a dielectric-dependent hybrid + SOC predicts that the interface of BiSc<sub>0.5</sub>Al<sub>0.5</sub>O<sub>3</sub> with LaGaO<sub>3</sub> grown on SrTiO<sub>3</sub>(001) (remark: this method failed a lab check: barrier for electrons) has a conduction-band edge of LaGaO3 above that of BiSc0.5Al0.5O3 of 1.421 eV.
HSE06 + SOC gives the interface of Ga<sub>0.8125</sub>Al<sub>0.1875</sub>Sb with GaSb grown on GaSb(110) a conduction-band edge of GaSb above that of Ga0.8125Al0.1875Sb of -0.129 eV, a valence-band edge of Ga0.8125Al0.1875Sb above that of GaSb of -0.080 eV, a calculated band gap E<sub>g</sub> of Ga0.8125Al0.1875Sb of 0.802 eV and a calculated band gap E<sub>g</sub> of GaSb of 0.593 eV.
HSE06 + SOC gives In0.9375Al0.0625As/Al0.3125Ga0.6875Sb on GaSb(001) a conduction-band edge of Al<sub>0.3125</sub>Ga<sub>0.6875</sub>Sb above that of In<sub>0.9375</sub>Al<sub>0.0625</sub>As of 1.108 eV, a valence-band edge of In<sub>0.9375</sub>Al<sub>0.0625</sub>As above that of Al<sub>0.3125</sub>Ga<sub>0.6875</sub>Sb of -0.483 eV, a calculated band gap E<sub>g</sub> of In<sub>0.9375</sub>Al<sub>0.0625</sub>As of 0.359 eV and a calculated band gap E<sub>g</sub> of Al<sub>0.3125</sub>Ga<sub>0.6875</sub>Sb of 0.984 eV.
HSE06 + SOC gives AlAs/In0.3125Al0.6875P on GaAs(001) a conduction-band edge of In<sub>0.3125</sub>Al<sub>0.6875</sub>P above that of AlAs of -0.135 eV, a valence-band edge of AlAs above that of In<sub>0.3125</sub>Al<sub>0.6875</sub>P of 0.250 eV, a calculated band gap E<sub>g</sub> of AlAs of 1.971 eV and a calculated band gap E<sub>g</sub> of In<sub>0.3125</sub>Al<sub>0.6875</sub>P of 2.087 eV.
HSE06 + SOC gives the interface of Ge<sub>0.90625</sub>Si<sub>0.09375</sub> with Si grown on Si(001) a conduction-band edge of Si above that of Ge0.90625Si0.09375 of -0.343 eV, a valence-band edge of Ge0.90625Si0.09375 above that of Si of 0.953 eV, a calculated band gap E<sub>g</sub> of Ge0.90625Si0.09375 of 0.513 eV and a calculated band gap E<sub>g</sub> of Si of 1.123 eV.
HSE06 + SOC predicts that GaSb/Al0.625Ga0.375Sb on Al0.875Ga0.125Sb(110) has a conduction-band edge of Al<sub>0.625</sub>Ga<sub>0.375</sub>Sb above that of GaSb of 0.514 eV, a valence-band edge of GaSb above that of Al<sub>0.625</sub>Ga<sub>0.375</sub>Sb of 0.305 eV, a calculated band gap E<sub>g</sub> of GaSb of 0.460 eV and a calculated band gap E<sub>g</sub> of Al<sub>0.625</sub>Ga<sub>0.375</sub>Sb of 1.278 eV.
HSE06 + SOC gives the interface of ZnSe<sub>0.6875</sub>S<sub>0.3125</sub> with AlAs<sub>0.6875</sub>P<sub>0.0625</sub>Sb<sub>0.25</sub> grown on GaAs(110) (remark: this method failed a lab check: barrier for electrons) a conduction-band edge of AlAs0.6875P0.0625Sb0.25 above that of ZnSe0.6875S0.3125 of 0.075 eV.
HSE06 + SOC predicts that the interface of Mg<sub>0.3125</sub>Hg<sub>0.6875</sub>Se with ZnTe grown on CdSe(001) has a conduction-band edge of ZnTe above that of Mg0.3125Hg0.6875Se of 1.736 eV, a valence-band edge of Mg0.3125Hg0.6875Se above that of ZnTe of -0.488 eV, a calculated band gap E<sub>g</sub> of Mg0.3125Hg0.6875Se of 0.703 eV and a calculated band gap E<sub>g</sub> of ZnTe of 1.951 eV.
HSE06 + SOC gives AlAs/InP on AlP0.625Sb0.375(110) a conduction-band edge of InP above that of AlAs of -0.296 eV, a valence-band edge of AlAs above that of InP of -0.238 eV, a calculated band gap E<sub>g</sub> of AlAs of 1.950 eV and a calculated band gap E<sub>g</sub> of InP of 1.416 eV.
HSE06 + SOC predicts that the interface of Al<sub>0.625</sub>In<sub>0.375</sub>P with GaP<sub>0.1875</sub>As<sub>0.8125</sub> grown on Al<sub>0.8125</sub>Ga<sub>0.1875</sub>As(110) has a conduction-band edge of GaP0.1875As0.8125 above that of Al0.625In0.375P of -0.060 eV, a valence-band edge of Al0.625In0.375P above that of GaP0.1875As0.8125 of -0.729 eV, a calculated band gap E<sub>g</sub> of Al0.625In0.375P of 2.183 eV and a calculated band gap E<sub>g</sub> of GaP0.1875As0.8125 of 1.394 eV.
HSE06 + SOC gives Ge/In0.1875Ga0.8125As0.6875P0.3125 on Ge(110) (remark: this method failed a lab check: barrier for electrons) a conduction-band edge of In<sub>0.1875</sub>Ga<sub>0.8125</sub>As<sub>0.6875</sub>P<sub>0.3125</sub> above that of Ge of 0.010 eV.
a dielectric-dependent hybrid + SOC gives Ba0.5Pb0.5Sn0.25Ti0.75O3/Ba0.5Pb0.5SnO3 on NdScO3(001) (remark: this method failed a lab check: barrier for electrons) a conduction-band edge of Ba<sub>0.5</sub>Pb<sub>0.5</sub>SnO<sub>3</sub> above that of Ba<sub>0.5</sub>Pb<sub>0.5</sub>Sn<sub>0.25</sub>Ti<sub>0.75</sub>O<sub>3</sub> of -0.093 eV.